First-principles data

formula, system, functional, remark, result
amorphous InGaZnO4 with 6.9 OH per nm², "band of the bend of OH bonded to Al, Ga and In (the lower in wavenumber of 2 such; one mode per cell) at the reacting site after the step O-H* + O-AlMe2* → (O)2AlMe* + CH4 (earlier: AlMe3 monomer binds at O-H and loses Me as CH4), 1.2 nm² cell", PBEsol, "not checked against measurements; one small patch, and a learned potential made the glass; another conformer than in r2SCAN+rVV10; the product may have lower forms; rough, from few k-points", "infrared band strength per cell, summed over the two in-plane axes 100 km/mol"
α-cristobalite SiO2(101) surface with 4.9 single silanol groups per nm², "band of the antisymmetric Si-C stretch of CH3 bonded to Si (mixed with the rock of CH3 bonded to Si; one mode per cell) at the reacting site before the step O-SiMe3* + ZnEt2 → O-ZnEt* + SiMe3Et (earlier: SiMe3(NMe2) binds at O-H and loses NMe2 as HNMe2), 1.6 nm² cell", r²SCAN+rVV10, "not checked against measurements; less sure, as it couples to atoms that were held", IR intensity per cell from the dynamic dipole normal to the surface 0.1 km/mol
"a-Si3N4 surface (4.3 NH2 nm⁻², 4.3 NH nm⁻²)", "band of the symmetric N-H stretch of hydrogen-bonded NH2 bonded to Si (one mode per cell) at the reacting site after the step N-H* + SiMe3(NMe2) → N-SiMe3* + HNMe2, 1.2 nm² cell", PBEsol, "not checked against measurements; one small patch, and a learned potential made the glass; the product may have lower forms", IR intensity per cell from the dynamic dipole normal to the surface 1.8 km/mol
H-terminated Si(100)-(2×1) (one H per dimer atom), "band of the rock of CH3 bonded to C (mixed with the skeletal bend at C bonded to two C and O; 8 modes per cell) at the reacting site after the step Si-H* + Ir(acac)3 → Si-Ir(acac)2* + Hacac, 1.2 nm² cell", rev-vdW-DF2, not checked against measurements; the product may have lower forms, IR intensity per cell from the dynamic dipole normal to the surface 8.8 km/mol